- wurtzite CdS (space group P63mc), Ba on Cd's site: DD-RSH-CAM distance from the Ba atom to its nearest neighbour, S (charge +1) 2.89 Å, displacement of the Ba atom from the lattice site (charge +1) 0.63 Å, distance from the Ba atom to its nearest neighbour, S (charge 0) 2.90 Å, displacement of the Ba atom from the lattice site (charge 0) 0.36 Å
- otherwise bare InP(110), reaction Cl* + H* → HCl(g) (recombinative desorption) at two bonded surface atoms (In-Cl and P-H), 1.47 nm² simulation cell: ωB97M-V//r²SCAN+rVV10 (remark: r2SCAN+rVV10 missed its lab check on barriers) activation barrier 1.65 eV, reverse barrier (from the adsorbed products) 0.46 eV, overall barrier (largest rise from any state to a later one, desorption included) 1.65 eV
- SrZrO3 (perovskite, 8 f.u.) with Y-for-Zr substitution (×1) and interstitial H (×1), lowest-energy configuration found, zero stress, space group P1, pseudocubic axes with a ≤ b ≤ c: DFT (PBEsol) (remark: the same calculation in PBEsol on the r2SCAN+rVV10 structure missed its lab check) optical permittivity along a 4.56, optical permittivity along b 4.47, optical permittivity along c 4.58
- SnO2 glass, reaction Sn-O + H2O → Sn-OH + H-O of one molecule with one Sn-O bond, one bond chosen for a low-lying TS, d(Sn–O) = 2.05 Å, ∠Sn–O–Sn = 106° and 126° from this bond, 5 O on the attacked Sn, 3 Sn on the leaving O: r²SCAN+rVV10 (remark: this method missed its lab check on reaction energies; a learned potential made the glass; other bonds change too; the search is unsure in glasses with a metal; the attacked bond doesn't fully break) free energy of reaction (each gas at 1 bar, 25 °C) -0.35 eV, free energy of reaction (each gas at 1 bar, 400 °C) 0.29 eV, free energy of reaction (each gas at 1 bar, 900 °C) 1.12 eV
- low-density amorphous InGaZnO4 (4.75 g/cm³), Ga atom (bonded to 4 O; 3.05 Å from the defect) at an O vacancy with one H 4.1 Å away (charge +1; as H on metal; the missing O was bonded to 2 Ga and 1 Zn; the metals nearest to the vacant site are Zn at 2.0 Å, Ga at 2.5 Å, Ga at 3.3 Å, In at 3.6 Å and In at 3.7 Å): r2SCAN meta-GGA (remark: such values missed their lab check; a learned potential made the glass; includes a lasting rearrangement of the glass) quadrupole coupling C_Q of ⁷¹Ga -9.7 MHz, field-gradient asymmetry η 0.69
- Al vacancy near the heterointerface of Al0.5Ga0.5N grown pseudomorphically on GaN(0001), 1.6 Å into Al0.5Ga0.5N from interface 1, Ga-face (0001) GaN against Al0.5Ga0.5N, site bonded to 4 N: r2SCAN meta-GGA (remark: one site in one model; the defect moves or rebonds away from this site; the same calculation in HSE06 missed its lab check) transition level above valence band of GaN (+3/0) 0.11 eV
- amorphous 2:1:3 indium-gallium-zinc oxide, O atom (bonded to 1 In, 1 Ga and 2 Zn at 1.89 to 2.17 Å), defect-free, melt-quenched sample 6: r2SCAN meta-GGA (remark: such values missed their lab check; a learned potential made the glass) quadrupole coupling C_Q of ¹⁷O 1.69 MHz, field-gradient asymmetry η 0.45
- α-cristobalite SiO2(101) with a single-silanol density of 4.9 nm⁻², band of the Mo-Cl stretch of Cl bonded to Mo (one mode per cell) at the reacting site after the step O-MoCl4* + BEt3 → O-MoEtCl3* + BEt2Cl (earlier: MoCl5 binds at O-H and loses Cl as HCl), slab model with a cell area of 1.6 nm²: rev-vdW-DF2 (remark: not checked against measurements; the product may have lower forms; less sure, as it couples to atoms that were held) infrared intensity (per cell, field normal to the surface) 6.6 km/mol
- amorphous In-Ga oxide (In:Ga = 1:5), 12 In atoms, defect-free, quenched sample 6: HSE06 on r²SCAN geometries (remark: such values missed their lab check, which had only other elements; a learned potential made the glass) mean size of the quadrupole coupling C_Q of ¹¹⁵In (over all) 220 MHz, mean size of the quadrupole coupling C_Q of ¹¹⁵In (over the 5 bonded to 5 O) 255 MHz, mean size of the quadrupole coupling C_Q of ¹¹⁵In (over the 7 bonded to 6 O) 195 MHz
- TaC (space group Fm-3m), interstitial Sb: optB86b-vdW on r²SCAN geometries (remark: not checked against measurements; it pushes an atom of C off its site) solution energy (against bulk Sb) 12.95 eV
- F on N's site with added H near the interface of Al2O3 on GaN(0001), 0.4 Å into the GaN from interface 1, the Ga face, (0001), of GaN against Al2O3: HISS (remark: one site in one model; includes a wider rearrangement of the stack; not checked against measurements) binding energy (positive if bound) relative to a free H atom (charge 0 before and after) 1.19 eV, binding energy (positive if bound) relative to a free H atom (charge -1 before and after) 2.48 eV, binding energy (positive if bound) relative to a free H atom (Fermi level at the CBM of GaN) 1.95 eV
- isolated Si adatom on Mg(0001): transition-state theory on PBEsol with r²SCAN+rVV10's prefactor (remark: the same calculation in r2SCAN+rVV10 missed its lab check on barriers; only a scale, as the barrier is under 3 kT) rate per path of hopping in the easiest direction (400 °C) 3.7e+11 s⁻¹
- Cl interstitial in an Ru(0001)-electroded amorphous HfO2 stack, interface 1, 1.8 Å from the electrode's surface plane, 10.5×10¹³ /cm²: DFT (PBEsol) (remark: one site in one model) number of Bader electrons that the electrode gains from the defect -0.37, Bader charge of the Cl atom -0.42 e
- monoclinic hafnium(IV) oxide (space group P2_1/c), nearest-neighbor N_{O}–Sn_{Hf} pair, charge +2, spin 1/2, on the O site with 3 Hf at a mean 2.08 Å, about C1 symmetry, nucleus: Sn with 6 O at 2.01 to 2.21 Å, part of the defect, 3.15 Å from the atom with the most spin: r²SCAN on HSE06 geometries net spin on the atom (in its Voronoi cell) 0.000 electrons
- rutile TiO2 (space group P42/mnm), Pd on Ti's site, net spin 1 μB at charge -1 and 2 μB at charge -2: DD-r²SCAN (remark: depends on the cell's size) transition level above valence band (-1/-2) 2.03 eV, transition level below conduction band (-1/-2) 1.45 eV
- Rh(CH2CHCH2)(CO)2* → Rh(CH2CHCH)(CO)2* + H* on Rh(111) already carrying 2.0 × 10¹⁴ CH2CHCH2/cm², periodic surface cell of 1.01 square nanometres: harmonic transition-state theory on r²SCAN+rVV10//rev-vdW-DF2 (remark: the same calculation in rev-vdW-DF2 missed its lab check on clean surfaces' barriers; the slab's lower magnetic state isn't used; may be too fast, as any rise to the separated fragments isn't counted) log10 of the forward rate constant in s⁻¹ (200 °C) 7.0, log10 of the forward rate constant in s⁻¹ (300 °C) 8.0, log10 of the forward rate constant in s⁻¹ (400 °C) 8.8, log10 of the reaction probability per collision from the gas (300 °C, if the layer doesn't block it) 0.0
- bare monoclinic WO3(001), ordered monolayer of the carboxylic acid C12H22O2 (R-COOH → RCOO* + H*, R = undec-10-enyl, H* on a surface anion): rev-vdW-DF2 (remark: this kind of calculation missed its lab check; at one density or more, protons moved, so the layer isn't quite the equation's product) packing density with the lowest energy per molecule (out of 1.84 and 3.69) 3.69 molecules/nm²
- amorphous Ga-Zn-O with Ga:Zn = 5:1, metal with a share of the trapped electrons at interstitial H (charge -1; with two electrons trapped on metals): r²SCAN ΔSCF (remark: not checked against measurements; a learned potential made the glass; some sites may ionize in a larger cell; most sites include a lasting rearrangement of the glass) scatter (1σ) of the core-level Zn 2p binding-energy shift (over 9 sites where that is Zn) 0.42 eV
- InF3(01-12), ligand transfer F* + GaCl3 → Cl* + GaFCl2, which hands Cl to a top In atom (originally bonded to 6 F), in-plane supercell area: 1.17 nm2: r²SCAN+rVV10 Bader charge of the reacting F atom at the transition state -0.74 e, Bader charge of the reacting Ga atom at the transition state 1.87 e, Bader charge of the reacting Cl atom at the transition state -0.59 e
- moly disilicide, step edge parallel to [1-10] between (110) terraces, C11b-type, single-height unreconstructed step, vicinal (3 3 -2) slab, terrace width 11.7 Å, 3rd most stable step-edge termination in PBEsol with chemical potentials at the midpoint of their range, lowest-coordinated atom Mo (CN = 5), Si-deficient by 1 atom per step period relative to stoichiometry, Mo site with CN = 5 (cutoff 3.13 Å): DFT (PBEsol) outward displacement from the bulk site (normal to the vicinal surface) -0.12 Å, mean change in its bond lengths from the bulk -4.0 %, centre of its occupied d states (relative to the Fermi level) -1.95 eV
- amorphous In-Zn-O with In:Zn = 1:3, O atom (bonded to 1 In and 3 Zn; 2.99 Å from the defect) at an O vacancy holding one H (charge -1; as H on metal; the missing O was bonded to 2 In and 2 Zn; nearest metals Zn at 2.1 Å, In at 2.2 Å, In at 2.3 Å, Zn at 2.8 Å and Zn at 3.0 Å): r2SCAN meta-GGA (remark: such values missed their lab check; a learned potential made the glass; it may ionize in a larger cell; metals trap two of the electrons, and in HSE06 such forms are almost never as stable as charge +1) quadrupole coupling C_Q of ¹⁷O -2.21 MHz, field-gradient asymmetry η 0.20
- wurtzite GaN (space group P63mc), Cd on Ga's site next to Mg on Ga's site, net spin 1 μB at charge -1 and 0 μB at charge -2: HISS (remark: the pair isn't bound at some charges; this method missed its lab check) transition level above valence band (-1/-2) 1.49 eV, transition level below conduction band (-1/-2) 2.57 eV
- bixbyite In2O3 (space group Ia-3), Mg on In's site next to interstitial F, charge -1, spin 1/2, on the In site with 6 O at a mean 2.18 Å, about C1 symmetry, nucleus: O with 1 Mg at 2.01 Å and 2 In at 2.18 to 2.26 Å, with the most spin: r²SCAN on HSE06 geometries (remark: a lower, rearranged state exists) quadrupole coupling eQVzz/h of ¹⁷O -13.1 MHz, net spin on the atom (in its Voronoi cell) 0.823 electrons
- reactant complex of the gas-phase oxidative addition Rh(hfac)(CO) + H2O → RhH(hfac)(OH)(CO), singlet; hfac: hexafluoroacetylacetonate: ωB97M-V//ωB97X-D3(BJ) (remark: not checked against measurements) enthalpy at 298 K relative to the separated reactants -109.6 kJ/mol